Simulation summary

Migration of the helium interstitial in Mo1 N1 (Pnma) (along the fastest direction [010], He pressure of 1 bar, assuming a dilute solution and no compound formation) was studied in r2SCAN + harmonic transition-state theory (remark: not checked against measurements; the defect's cell may have distorted, which slightly raises its energy), where its log10 of the permeability in atoms/(m s) (100 °C) equals -55.6, its log10 of the permeability in atoms/(m s) (400 °C) equals -23.9 and its log10 of the permeability in atoms/(m s) (800 °C) equals -9.2.

Within PBEsol + harmonic transition-state theory on rescaled r2SCAN geometries and vibrations, migration of the oxygen interstitial in C1 Ta2 (P-3m1) (direction of highest diffusivity, in the (001) plane, exposed to O2 at 1 bar, treated as a dilute solid solution with no compound precipitation) (remark: not checked against measurements; one saddle of the network is mostly a move of host atoms, with an assumed prefactor; beyond the dilute limit, so only a formal value) is found to have a log10 of the permeability in atoms/(m s) (100 °C) of 26.5, a log10 of the permeability in atoms/(m s) (400 °C) of 22.5 and a log10 of the permeability in atoms/(m s) (800 °C) of 20.7.